crystal; case; functional; remark; ¹⁷O quadrupolar coupling constant C_Q [MHz]
amorphous InGaZnO4; "O atom (bonded to 2 In and 1 Ga; 3.17 Å from the defect) at an O vacancy holding one H (charge -1; as H on metal; the missing O was bonded to 2 In and 1 Ga; nearest metals In at 1.9 Å, In at 2.5 Å, Ga at 3.1 Å, Ga at 3.7 Å and Ga at 3.8 Å)"; HSE06 on r²SCAN geometries; "such values missed their lab check; a learned potential made the glass; it may ionize in a larger cell; metals trap two of the electrons, and in HSE06 such forms are almost never as stable as charge +1"; 4.48